Computed values

When a 5-layer stack of WSe2 in AbA BcB CaC BcB CaC stacking (registry given bottom first, anions in caps) is calculated with r2SCAN+rVV10 (remark: not checked against measurements), the avg. ESP at layer 2 atoms minus avg. ESP at layer 1 atoms (bottom-up numbering) is -40.3 mV, the net electron transfer from layer 1 to the overlying layer 2 is 1.35 ×10¹² cm⁻², the avg. ESP at layer 3 atoms minus avg. ESP at layer 2 atoms (bottom-up numbering) is -47.4 mV, the net electron transfer from layer 2 to the overlying layer 3 is 1.46 ×10¹² cm⁻², the avg. ESP at layer 4 atoms minus avg. ESP at layer 3 atoms (bottom-up numbering) is 46.2 mV and the net electron transfer from layer 3 to the overlying layer 4 is -1.48 ×10¹² cm⁻². When a van der Waals stack of 5 MoS$_2$ monolayers in AbA-BcB-AbA-BaB-AcA registry (registry given bottom first, anions in caps) is calculated with rev-vdW-DF2 (remark: not checked against measurements), the avg. ESP at layer 2 atoms minus avg. ESP at layer 1 atoms (bottom-up numbering) is -51.2 mV, the avg. ESP at layer 3 atoms minus avg. ESP at layer 2 atoms (bottom-up numbering) is 60.0 mV, the avg. ESP at layer 4 atoms minus avg. ESP at layer 3 atoms (bottom-up numbering) is -0.1 mV and the avg. ESP at layer 5 atoms minus avg. ESP at layer 4 atoms (bottom-up numbering) is -69.8 mV. We ran rev-vdW-DF2 on a 5-layer stack of WS2 in AbA BaB AcA CaC AcA stacking (registry given bottom first, anions in caps) (remark: not checked against measurements) and found that its avg. ESP at layer 2 atoms minus avg. ESP at layer 1 atoms (bottom-up numbering) is 8.4 mV, its avg. ESP at layer 3 atoms minus avg. ESP at layer 2 atoms (bottom-up numbering) is -60.7 mV, its avg. ESP at layer 4 atoms minus avg. ESP at layer 3 atoms (bottom-up numbering) is -0.8 mV and its avg. ESP at layer 5 atoms minus avg. ESP at layer 4 atoms (bottom-up numbering) is -8.1 mV. We ran LDA on a 5-layer stack of BN in Ab Ca Ab Ba Ac stacking (sites lettered from the bottom, anions in capitals) (remark: not checked against measurements) and found that its avg. ESP at layer 2 atoms minus avg. ESP at layer 1 atoms (bottom-up numbering) is -126.4 mV, its avg. ESP at layer 3 atoms minus avg. ESP at layer 2 atoms (bottom-up numbering) is 140.6 mV, its avg. ESP at layer 4 atoms minus avg. ESP at layer 3 atoms (bottom-up numbering) is 7.0 mV and its avg. ESP at layer 5 atoms minus avg. ESP at layer 4 atoms (bottom-up numbering) is 129.3 mV. We ran rev-vdW-DF2 on a 4-layer stack of InSe in AbbA BccB AbbA BaaB stacking (registry given bottom first, anions in caps) (remark: not checked against measurements) and found that its avg. ESP at layer 2 atoms minus avg. ESP at layer 1 atoms (bottom-up numbering) is 9.7 mV, its avg. ESP at layer 3 atoms minus avg. ESP at layer 2 atoms (bottom-up numbering) is 8.8 mV and its avg. ESP at layer 4 atoms minus avg. ESP at layer 3 atoms (bottom-up numbering) is -22.4 mV.